LAK on r2SCAN geometries gives an O atom (bonded to 1 In and 2 Ga at 1.81 to 2.13 Å) in amorphous multicomponent oxide with In, Ga and Zn cations in a mole ratio of 1:1:2 (no defects, quench #2) (remark: such values missed their lab check; a learned potential made the glass) a quadrupole coupling C_Q of ¹⁷O of 5.76 MHz.

harmonic transition-state theory on rev-vdW-DF2 gives the reaction HCOOH* → HCO* + OH* on Mo(110) precovered with 1.7 PhEt per nm² (1.75 nm² cell, PhEt: ethylbenzene) (remark: this method missed its lab check on clean surfaces' barriers; the search may have missed a lower arrangement of the layer; any barrier to entering the layer is left out) a log10 of the reaction probability per collision from the gas (300 °C, if the layer doesn't block it) of 0.0.

harmonic transition-state theory on r2SCAN+rVV10//rev-vdW-DF2 predicts that the reaction Mo(N(CH3)2)2* → Mo(N(CH3)2)* + N(CH3)2* on Si-terminated hexagonal MoSi2(10-11) (remark: the same calculation in rev-vdW-DF2 missed its lab check on barriers; only an estimate, as no saddle converged) has a log10 of the forward rate constant in s⁻¹ (200 °C) of 8.7, a log10 of the forward rate constant in s⁻¹ (300 °C) of 9.5, a log10 of the forward rate constant in s⁻¹ (400 °C) of 10.0 and a log10 of the backward rate constant in s⁻¹ (300 °C, per site at unit coverages) of 5.3.

ωB97M-V/SMD//B3LYP-D4 gives the aqueous cleavage of the Si-N bond of SiF3-N(SiH3)2 (a cluster model of silicon nitride) by water (helped by NH4⁺) (3 further explicit waters, etchant at 1 mol/L, associative path) (remark: this method missed its lab check; the change with temperature is unreliable; ωB97M-V's Si-N barriers are far below those from measured etch rates) a Gibbs energy barrier at 80 °C (largest rise from the reactants or any minimum reached first) of 52.6 kJ/mol and a log10 of the Eyring rate per bond in s⁻¹ (80 °C, 1 mol/L of etchant) of 5.1.

r2SCAN-D4/SMD//B3LYP-D4 gives the aqueous cleavage of the Si-N bond of SiH2(NH2)-NHSiH3 (a cluster model of hydrogen-rich nitride or polysilazane) by F⁻ (3 additional explicit water molecules, 1 M etchant, associative mechanism) (remark: this method missed its lab check; ωB97M-V's Si-N barriers are far below those from measured etch rates) a Gibbs energy barrier at 25 °C (largest rise from the reactants or any minimum reached first) of 59.1 kJ/mol and a log10 of the Eyring rate per bond in s⁻¹ (25 °C, 1 mol/L of etchant) of 2.4.

DFT (PBEsol) gives polar orthorhombic (Pca21) Hf0.5Zr0.5O2 with Sc on 6.25% of the cation sites and compensating vacancies on 1.56% of the O sites ((001) film at 0% biaxial strain, one quasi-random Hf15Zr15Sc2O63 cell, uniform polarization reversal through the tetragonal structure) (remark: not checked against measurements) a switching barrier of 47.3 meV per formula unit, an energy of the reversed state relative to the start, with the dopants left in place of 5.8 meV per formula unit and a spontaneous polarization (half the charge switched along c) of 50.7 μC/cm².

ωB97X-D3(BJ) gives gaseous RhBr2 (name: rhodium dibromide) a zero-point energy of 0.040 eV.

optB88-vdW//rev-vdW-DF2 gives the reaction Ti(HBr)(NH2)Br2* → Ti(NH2)Br2* + HBr* on N/Ti-terminated TiN(100) (remark: the same calculation in rev-vdW-DF2 missed its lab check; freeing the products takes more than this barrier; only an estimate, as no saddle converged; a reactant or product has no intact minimum) an activation barrier from the adsorbed reactant of 0.18 eV.

transition-state theory on optB88-vdW//r2SCAN+rVV10 gives the reaction [C2H3O2]* + Hf(NMe2)4 → NMe2* + [C2H3O2]Hf(NMe2)3* (Hf(NMe2)4 = tetrakis(dimethylamido)hafnium) at a full inhibitor layer of acetic acid (bound by AcOH → C2H3O2* + ½ H2; 6.7 per nm²) on clean Cu(111) surface (surface cell area 1.48 nm², p = 10 Pa) (remark: not checked against measurements; a lower path may exist; from a constrained structure, not a true saddle; the final products' energy is unknown; with estimated vibrations) a log10 of the net rate per site in s⁻¹, ignoring competing reactions (150 °C) of -29.9, a log10 of the net rate per site in s⁻¹, ignoring competing reactions (250 °C) of -25.2 and a log10 of the net rate per site in s⁻¹, ignoring competing reactions (350 °C) of -22.0.

transition-state theory on HSE06-D3(BJ)//r2SCAN+rVV10 with a CCSD(T) cluster correction gives the etch step (*O)Si(OH)3 + H2O(g) + H2O(g) → *OH + H2O(g) + Si(OH)4(g) (H2O breaking the last Si-O back bond, with a second H2O as the proton's relay; once the site has reacted with 2 H2O) on amorphous SiO2 with 4.1 OH per nm² (at the Si that starts bonded to O at 1.61, O at 1.61, O at 1.63 and O at 1.65 Å, whose 1.63 Å bond breaks, 1.45 nm² cell) (remark: r2SCAN+rVV10 missed its lab check on barriers; a higher saddle may lie on the way; one patch of a glass that a learned potential made; one site of one small amorphous model; the products lie above the transition state; the surface is metastable, as it has a lower form) a log10 of the rate constant of crossing the barrier in s⁻¹ (from the adsorbed state, 25 °C) of -19.4, a log10 of the rate constant of crossing the barrier in s⁻¹ (from the adsorbed state, 250 °C) of -6.7 and a log10 of the rate constant of crossing the barrier in s⁻¹ (from the adsorbed state, 600 °C) of -0.1.

B2GP-PLYP-D3(BJ)//ωB97X-D3(BJ) predicts that the gas-phase dissociation CF3COF → CF3CO + F (parent molecule: trifluoroacetyl fluoride) (remark: not checked against measurements) has a bond dissociation energy at 0 K of 4.98 eV.

PBE0-D3(BJ)//ωB97X-D3(BJ) predicts that the gas-phase dissociative electron attachment e⁻ + SiH2(NSi2H6) → SiH2 + NSi2H6⁻ (remark: not checked against measurements) has a thermochemical threshold energy at 0 K of 0.95 eV.